Formula	Space group	Case	Method	Atomisation energy per atom [eV/atom]	measured
BaTiSi3O9	P-6c2	-	r2SCAN	6.49	-
Cr3B4	Immm	-	r2SCAN	5.41	-
La4InSbS9	P41212	-	r²SCAN+rVV10	5.23	-
Ba3Ta2Se9	P21/c	-	r²SCAN+rVV10	4.92	-
lithium metaborate	P21/c	-	r²SCAN+rVV10	5.98	-
L21 Ru2VSi	-	-	r²SCAN+rVV10	6.43	-
cotunnite (lead chloride)	-	-	r2SCAN	3.18	cohesive energy 2.74 eV per atom (heats of formation)
perovskite KNiF3	Pm-3m	-	r2SCAN	4.26	-
CsInCl3	I4/m	-	r2SCAN	3.13	-
indium vanadate	Cmcm	-	r2SCAN	5.35	-
Ba3Zr2S7	P42/mnm	-	r2SCAN	5.36	-
Nb3Se5Cl7	P21/m	-	r2SCAN	3.94	-
gamma′-Ni3Al	Pm-3m	-	r2SCAN	4.80	cohesive energy 4.62 eV per atom (L1_2)
Hf2Au	I4/mmm	geometry: r2SCAN	RPA	5.75	-
Tl4CdI6	P4/mnc	-	r2SCAN	2.30	-
NaYTe4O10	P42/nbc	-	r²SCAN+rVV10	4.48	-
L12 CrPt3	-	-	r²SCAN+rVV10	5.86	-
lithium hydroxide	P4/nmm	-	r²SCAN+rVV10	3.93	cohesive energy 1111.1 kJ/mol (298.15 K, atomisation enthalpy at 298 K)
spinel cadmium ferrite	-	-	r2SCAN	4.62	-
titanium trisulfide	P21/m	-	r²SCAN+rVV10	4.70	-
diiron arsenide	P4/nmm	-	r²SCAN+rVV10	4.35	-
trigonal antimony triiodide	-	-	r2SCAN	1.95	cohesive energy 1.73 eV per atom (heats of formation)
Ba5In4Te4S7	Imm2	-	r2SCAN	4.03	-
B2 RuGa	Pm-3m	on the r2SCAN structure	RPA	4.98	-